Simulation summary

Compound, System, Functional, Remark, Net Hf growth per cycle (400 °C) [atoms/nm²], Net Si growth per cycle (400 °C) [atoms/nm²]
thermal HfSi ALD on Si-terminated HfSi(210) (b < c < a) using a HfBr₄/Si₃H₈ pulse sequence, "doses: 10 Pa for 2 s then 100 Pa for 10 s, with 5 s purges", a mean-field microkinetic model on RPBE//rev-vdW-DF2 (worse than guessing on published processes), "this model missed its lab check; some by-products' volatility is assumed; no growth of HfSi; that may be false, as this functional puts deposition too far uphill", 0.00, 0.00